Computed values

## methylated amorphous SiO$_{2}$ with 2.8 × 10¹⁴ Si-CH$_{3}$/cm² and 1.4 × 10¹⁴ OH/cm² (SiOCH model), tricarbonyl(2,3-dimethylbutadiene)ruthenium adsorbed on a full inhibitor layer of acetic acid (bound by AcOH + OH* → C2H3O2* + H2O; 0.7 per nm²), cell footprint 1.45 nm²
rev-vdW-DF2//r²SCAN+rVV10 results
remark: not checked against measurements; one patch of a glass that a learned potential made; the slab may have a lower form
ΔE$_{ads}$ for the molecularly adsorbed state (negative = stable): -0.51 eV